Calculated properties

r2SCAN gives Ag3ZnO2 [No. 157] an enthalpy of formation of -0.60 eV atom⁻¹.
r2SCAN gives Ba3Zn3Bi4 [No. 62] an enthalpy of formation of -0.70 eV atom⁻¹.